Simulation summary

Formula; Method; Remark; Thermochemical threshold energy at 0 K [eV]
gas-phase dissociative electron attachment e⁻ + GaH2(NEtMe) → GaH(NEtMe)⁻ + H; PBE0-D3(BJ)//ωB97X-D3(BJ); not checked against measurements; 2.06
gas-phase dissociative ionization e⁻ + HfMeCl2 → HfMeCl⁺ + Cl + 2 e⁻; ωB97M-V//ωB97X-D3(BJ); not checked against measurements; 12.21
gas-phase dissociative ionization e⁻ + SiMe2(NEt2) → SiMe2⁺ + NEt2 + 2 e⁻; CCSD(T)//ωB97X-D3(BJ); not checked against measurements; 10.74
gas-phase dissociative electron attachment e⁻ + SnMe3(OH) → SnMe2(OH)⁻ + CH3; B2GP-PLYP-D3(BJ)//ωB97X-D3(BJ); not checked against measurements; 1.00